formula, case, functional, remark, result
amorphous Ta2O5 with 4.7 OH per nm², "(2,4-dimethylpentadienyl)(ethylcyclopentadienyl)ruthenium adsorbed, 1.27 nm² cell", transition-state theory on HSE06-D3(BJ)//r2SCAN+rVV10, not checked against measurements; one patch of a glass that a learned potential made; the slab has a lower form, Arrhenius E_a for molecular desorption at 250 °C 1.56 eV; base-10 logarithm of the rate constant for desorption of the intact molecule in s⁻¹ at 150 °C 0.2; base-10 logarithm of the rate constant for desorption of the intact molecule in s⁻¹ at 250 °C 3.7; base-10 logarithm of the rate constant for desorption of the intact molecule in s⁻¹ at 350 °C 6.1; base-10 logarithm of the rate constant for desorption of the intact molecule in s⁻¹ at 450 °C 7.8
a-Si3N4 surface bearing 4.3 NH2 groups and 4.3 NH groups per nm², "tricarbonyl(trimethylenemethane)ruthenium adsorbed on a full inhibitor layer of butyltrihydroxysilane (bound by Si(nBu)(OH)3 + NH2* → SiC4H11O3* + NH3; 3.4 per nm²), less one molecule per cell,, 1.16 nm² cell", transition-state theory on rev-vdW-DF2//r2SCAN+rVV10, not checked against measurements; one patch of a glass that a learned potential made; the reference layer relaxed to a lower form; the slab has a lower form; with estimated vibrations, Arrhenius E_a for molecular desorption at 250 °C 0.52 eV; base-10 logarithm of the rate constant for desorption of the intact molecule in s⁻¹ at 150 °C 11.3; base-10 logarithm of the rate constant for desorption of the intact molecule in s⁻¹ at 250 °C 12.5
a-SiO2 (4.1 OH/nm²), "methanethiol adsorbed, 1.45 nm² cell", transition-state theory on rev-vdW-DF2//r2SCAN+rVV10, not checked against measurements; one patch of a glass that a learned potential made; the slab has a lower form, Arrhenius E_a for molecular desorption at 250 °C 0.55 eV; base-10 logarithm of the rate constant for desorption of the intact molecule in s⁻¹ at 150 °C 8.9; base-10 logarithm of the rate constant for desorption of the intact molecule in s⁻¹ at 250 °C 10.2; base-10 logarithm of the rate constant for desorption of the intact molecule in s⁻¹ at 350 °C 11.1; base-10 logarithm of the rate constant for desorption of the intact molecule in s⁻¹ at 450 °C 11.6
bare TiN(100), "bis(ethylcyclopentadienyl)ruthenium adsorbed on a full inhibitor layer of N,N-dimethylaniline (bound by PhNMe2 → C8H10N* + ½ H2; 2.2 per nm²), less one molecule per cell,, 1.78 nm² cell", transition-state theory on rev-vdW-DF2//r2SCAN+rVV10, not checked against measurements; its electronic state is in doubt; with estimated vibrations, Arrhenius E_a for molecular desorption at 250 °C 1.09 eV; base-10 logarithm of the rate constant for desorption of the intact molecule in s⁻¹ at 150 °C 5.2; base-10 logarithm of the rate constant for desorption of the intact molecule in s⁻¹ at 250 °C 7.8; base-10 logarithm of the rate constant for desorption of the intact molecule in s⁻¹ at 350 °C 9.4
bare Cu(111) slab, "HfCl4 adsorbed on a full inhibitor layer of 1,2,4-triazole (bound by triazole → C2H2N3* + ½ H2; 5.4 per nm²), 1.48 nm² cell", transition-state theory on optB88-vdW//r2SCAN+rVV10, not checked against measurements; with estimated vibrations, Arrhenius E_a for molecular desorption at 250 °C 1.64 eV; base-10 logarithm of the rate constant for desorption of the intact molecule in s⁻¹ at 150 °C -2.7; base-10 logarithm of the rate constant for desorption of the intact molecule in s⁻¹ at 250 °C 1.1; base-10 logarithm of the rate constant for desorption of the intact molecule in s⁻¹ at 350 °C 3.6
amorphous TiO2 with 4.1 OH per nm², "MoCl5 adsorbed on a full inhibitor layer of bis(dimethylamino)dimethylsilane (bound by SiMe2(NMe2)2 + H* → SiC4H12N* + C2H7N; 2.0 per nm²), less one molecule per cell,, 1.46 nm² cell", transition-state theory on optB88-vdW//r2SCAN+rVV10, not checked against measurements; one patch of a glass that a learned potential made; with estimated vibrations, Arrhenius E_a for molecular desorption at 400 °C 1.54 eV; base-10 logarithm of the rate constant for desorption of the intact molecule in s⁻¹ at 250 °C 2.9; base-10 logarithm of the rate constant for desorption of the intact molecule in s⁻¹ at 400 °C 6.2; base-10 logarithm of the rate constant for desorption of the intact molecule in s⁻¹ at 550 °C 8.3
"AlN(0001), with NH2 on three in four of the top Al atoms and NH3 on the rest", "dicarbonyl(methylcyclopentadienyl)(nitrosyl)molybdenum adsorbed, 1.00 nm² cell", transition-state theory on HSE06-D3(BJ)//r2SCAN+rVV10, not checked against measurements; the polar slab has an unscreened field, Arrhenius E_a for molecular desorption at 250 °C 0.63 eV; base-10 logarithm of the rate constant for desorption of the intact molecule in s⁻¹ at 150 °C 10.2; base-10 logarithm of the rate constant for desorption of the intact molecule in s⁻¹ at 250 °C 11.7; base-10 logarithm of the rate constant for desorption of the intact molecule in s⁻¹ at 350 °C 12.6
bare C54-TiSi2(001), "HfCl4 adsorbed on a full inhibitor layer of butanal (bound by butanal → C4H7O* + H*; 3.8 per nm²), less one molecule per cell,, 1.57 nm² cell", transition-state theory on r2SCAN+rVV10, "not checked against measurements; the inhibitors move aside, over an unknown barrier; the slab has a lower form; with estimated vibrations", Arrhenius E_a for molecular desorption at 250 °C 1.61 eV; log10 of the attempt frequency for molecular desorption in s⁻¹ at 250 °C 17.6; base-10 logarithm of the rate constant for desorption of the intact molecule in s⁻¹ at 150 °C -1.6; base-10 logarithm of the rate constant for desorption of the intact molecule in s⁻¹ at 250 °C 2.1; base-10 logarithm of the rate constant for desorption of the intact molecule in s⁻¹ at 350 °C 4.6
hydroxylated m-ZrO2(-111) with 4.5 bridging OH/nm², "MoO2Cl2 adsorbed on a full inhibitor layer of butanal (bound by butanal + H* → C4H9O*; 3.0 per nm²), 1.33 nm² cell", transition-state theory on rev-vdW-DF2//r2SCAN+rVV10, not checked against measurements; it binds more strongly between the inhibitors; rates may be too high at low temperature; with estimated vibrations, Arrhenius E_a for molecular desorption at 400 °C 1.06 eV; base-10 logarithm of the rate constant for desorption of the intact molecule in s⁻¹ at 250 °C 8.4; base-10 logarithm of the rate constant for desorption of the intact molecule in s⁻¹ at 400 °C 10.7; base-10 logarithm of the rate constant for desorption of the intact molecule in s⁻¹ at 550 °C 12.1
bare Mo(110) slab, "MoCl5 adsorbed on a full inhibitor layer of pinacolborane (bound by HBpin → BC6H12O2* + ½ H2; 2.6 per nm²), less one molecule per cell,, 1.54 nm² cell", transition-state theory on r2SCAN+rVV10, not checked against measurements; with estimated vibrations, Arrhenius E_a for molecular desorption at 400 °C 6.73 eV; log10 of the attempt frequency for molecular desorption in s⁻¹ at 400 °C 18.1; base-10 logarithm of the rate constant for desorption of the intact molecule in s⁻¹ at 250 °C -46.9; base-10 logarithm of the rate constant for desorption of the intact molecule in s⁻¹ at 400 °C -32.4; base-10 logarithm of the rate constant for desorption of the intact molecule in s⁻¹ at 550 °C -23.2
"aminated monoclinic HfO2(001), with 3.8 bridging NH2 and 3.8 bridging OH per nm²", "butanethiol adsorbed, 1.06 nm² cell", transition-state theory on optB88-vdW//r2SCAN+rVV10, not checked against measurements; the slab has a lower form, Arrhenius E_a for molecular desorption at 250 °C 0.76 eV; base-10 logarithm of the rate constant for desorption of the intact molecule in s⁻¹ at 150 °C 8.7; base-10 logarithm of the rate constant for desorption of the intact molecule in s⁻¹ at 250 °C 10.4; base-10 logarithm of the rate constant for desorption of the intact molecule in s⁻¹ at 350 °C 11.6; base-10 logarithm of the rate constant for desorption of the intact molecule in s⁻¹ at 450 °C 12.4
bare Ru(0001) slab, "TiBr4 adsorbed, 1.01 nm² cell", transition-state theory on rev-vdW-DF2//r2SCAN+rVV10, this method missed its lab check on desorption; the adsorbed molecule has a nearly broken bond, Arrhenius E_a for molecular desorption at 250 °C 3.70 eV; base-10 logarithm of the rate constant for desorption of the intact molecule in s⁻¹ at 150 °C -26.9; base-10 logarithm of the rate constant for desorption of the intact molecule in s⁻¹ at 250 °C -18.4; base-10 logarithm of the rate constant for desorption of the intact molecule in s⁻¹ at 350 °C -12.7; base-10 logarithm of the rate constant for desorption of the intact molecule in s⁻¹ at 450 °C -8.6